## amorphous In-Zn oxide (In:Zn = 1:1), In atom (bonded to 4 O; to 5 O without the defect; 2.40 Å from the defect) at an O vacancy holding one H (charge -1; as H on metal; the missing O was bonded to 1 In and 2 Zn; nearest metals Zn at 1.8 Å, In at 2.4 Å, Zn at 2.4 Å, In at 3.4 Å and Zn at 3.7 Å)
LAK on r2SCAN geometries results
remark: such values missed their lab check, which had only other elements; a learned potential made the glass; it may ionize in a larger cell; metals trap two of the electrons, and in HSE06 such forms are almost never as stable as charge +1
quadrupole coupling C_Q of ¹¹⁵In: 302 MHz